Task: estimate the an optimally tuned hybrid (PBE-based, with a spin-orbit correction) result for LaAgOTe (space group P4/nmm).
Answer: calculated E_g,dir − E_g,fund (OT hybrid functional) 0.00 eV

Task: estimate the r2SCAN meta-GGA result for the (310) face of Na2Sr2S3O12 (space group I213) (remark: perhaps lowered by a distortion).
Answer: γ_surf 0.56 J m-2

Q: What does r2SCAN meta-GGA give for the (011) face of GaCsSCl2 (space group Pnma)?
A: The γ_surf is 0.13 J m-2.

Task: estimate the DFT (PBEsol) result for TlPd2Fe6LaSb24 (space group P2).
Answer: compression modulus 97 GPa

Q: What does Eliashberg theory (on r2SCAN's linear response, with PBEsol's spin-orbit correction) give for CuZrHf (space group C2/m)?
A: The electronic heat capacity coefficient calculated with r2SCAN, after any correction for spin-orbit interaction is 4.74 mJ/(mol K²), the superconducting transition temperature from anisotropic Eliashberg theory in r2SCAN, including any correction for spin-orbit coupling is 0.2 K, the λ_ep (r2SCAN, with any SOC correction) is 0.36, the superconducting critical temperature T_c (isotropic Migdal–Eliashberg, r2SCAN, with any spin–orbit coupling correction) is 0.0 K, the twice the first moment of the Eliashberg function α²F(ω) is 78 meV² and the Allen-Dynes logarithmic average frequency ω_ln (r2SCAN, any SOC correction included) is 11.9 meV.

Task: estimate the r2SCAN+rVV10 result for MgZn2As2 (space group P-3m1).
Answer: compression modulus 72 GPa

Q: What does r2SCAN+rVV10 give for ZnCd7Te8 (space group F-43m)?
A: The formation enthalpy is -0.51 eV per atom.

Q: What does HSE06 hybrid DFT give for K2BaPdV2O8 (space group P-1)?
A: The calculated energy gap is 3.37 eV.